Calculated properties

| Compound | Space group | System | Functional | Result |
|---|---|---|---|---|
| SnZrSi2Se6 | P312 | - | r²SCAN+rVV10, without spin-orbit coupling, at 300 K | electron density-of-states effective mass 4.60 m_e; valence-band DOS effective mass 3.73 m_e |
| Ni11BeGe4 | I4/mmm | - | r2SCAN | magnetic moment per atom 0.00 μB/atom |
| CdAg2SiSeS3 | Cm | - | HSE06 | formation energy -0.54 eV atom⁻¹ |
| (311) Bi2CaSr6F10 surface | Cmmm | - | r2SCAN | E_surf 0.58 J/m^2 |
| Th2Al3La2Si3O5 | R-3m | - | r2SCAN | mean atomic volume 18.2 A^3/atom |
| Fe4Ba2OS5 | Pmm2 | - | Meep, on r²SCAN with the gap of HSE06 | WGP ER (λ = 193 nm) 23.2 dB; TM transmittance of the wire-grid polarizer at 193 nm 35 % |
| Sn2GaAgP4 | I-4 | - | HSE06 | calculated bandgap energy 0.85 eV |
| Y3N2Cl | P63/mmc | start: r²SCAN | G0W0@r²SCAN | G0W0 quasiparticle lifetime of electrons 2 eV above the Fermi level 3.0 fs; inelastic mean free path (IMFP) of 2 eV electrons from G₀W₀ 1.3 nm; inelastic mean free path (IMFP) of 5 eV electrons from G₀W₀ 0.4 nm |
| Re3WO | P-3m1 | - | r2SCAN | crystal density 17.93 g/cm³; energy relative to competing phases 106 meV atom⁻¹; cohesive energy 7.22 eV atom⁻¹; N(EF) 0.43 per eV per atom |
| PdO2 | Pnnm | gap: G0W0, wavelength: 248, thickness: 500 | an independent-particle absorption spectrum (r²SCAN+rVV10, shifted to G0W0's gap) | calculated optical absorption edge minus bandgap 0.39 eV; n(248 nm) 2.34; Δn(248 nm) 0.549 |
| Hf7TiO16 | P1 | - | G0W0@r²SCAN, with spin-orbit coupling where it matters, averaged at 300 K, over all directions | ⟨mh*⟩ (G₀W₀) 2.39 m_e |
| BeGaNS | Pca21 | - | r2SCAN | calculated smallest direct gap 3.48 eV |